Computed values

| compound | space group | method | formation enthalpy [eV per atom] |
|---|---|---|---|
| rhombohedral In5P2AsSb2 | R3m, no. 160 | r2SCAN | -0.27 |
| monoclinic InSbSeTe2 | Pm, no. 6 | PBE | -0.25 |